Simulation summary

r2SCAN on HSE06 geometries gives interstitial N in monoclinic HfO2 (space group P21/c) (charge +2, spin 1/2, about C1 symmetry, nucleus: Hf with 7 O at 2.02 to 2.24 Å and 1 N at 2.59 Å, 2.59 Å from the atom with the most spin) (remark: the isotropic part lacks core polarization) an isotropic ¹⁷⁷Hf hyperfine coupling a of 12.0 MHz and an axial ¹⁷⁷Hf hyperfine coupling b (A∥ = a + 2b) of 0.83 MHz.